DFT results

Within MACE-MPA-0 (machine-learned potential), ordered Ta0.5Nb0.5O2 (P-421m, No. 113) is found to have a volume of 12.1 Å³/atom. PdAgAl4 (P4/mmm) was studied in DFT-PBE, where its D_calc equals 4.811 g/cc, its ⟨d_NN⟩ equals 2.596 Å, its lattice parameter a equals 4.281 Å, its lattice constant c equals 6.068 Å and its ⟨d⟩ from the Ag site to its 8 NNs equals 2.667 Å. TiMo3C4 (C2/m) (+1% biaxial strain in the (001) plane, other dimensions held) was studied in DFT-PBE, where its density of states N(E) averaged over approximately E_F ± 0.2 eV equals 0.438 states/eV per atom. ordered Ta0.5Nb0.5N (P-6m2, No. 187) ([1-100], [0001] shear strain component = +5.4%) was studied in PBE+rVV10L, where its density of states N(E) averaged over approximately E_F ± 0.2 eV equals 0.204 states/eV per atom, its mean magnitude of the group velocity on the Fermi surface equals 4.303 10⁵ m/s, its strain energy E_s equals 19.82 meV/atom and its shear stress component equals 10.95 GPa. Within DFT-PBEsol, ordered Hf0.25Ti0.75N (Pm-3m, No. 221) (at the lattice parameters of HfCr3N4) is found to have a ⟨d_NN⟩ of 2.125 Å and a ⟨d⟩ from the Ti site to its 6 NNs of 2.125 Å. Within GW (G₀W₀@PBE), ordered Mg0.5Zn0.5O (P4/mmm, No. 123) ([100] axis strained uniaxially by -1.5%) is found to have a calculated energy gap of 3.44 eV. When Mg0.5Zn0.5O (alloy) is measured, the band gap is 4.5 eV (film, metastable solid solution). ZrSi3O8 (P3, No. 143) (P = 1.5 GPa) was studied in DFT-PBEsol, where its volume equals 17.5 Å³/atom. SiTi (Fm-3m, No. 225) (-0.5% isotropic strain within the (001) plane) was studied in DFT-r2SCAN (remark: without LO-TO splitting), where its ω_max(Γ) equals 408 cm⁻¹.